First-principles data

| formula | system | functional | remark | indium-115 isotropic HFC constant [MHz] | ¹¹⁵In anisotropic HF coupling A_aniso (A∥ = A_iso + 2A_aniso) [MHz] |
|---|---|---|---|---|---|
| cubic In2O3 | vacant oxygen site paired with a substitutional magnesium impurity at the indium site, charge +2, spin 1/2, on the In site with 6 O at a mean 2.19 Å, about C1 symmetry, nucleus: In with 5 O at 2.10 to 2.21 Å, 2.61 Å from the atom with the most spin | PBEsol on HSE06 geometries | the isotropic part lacks core polarization | -95.8 | 1.39 |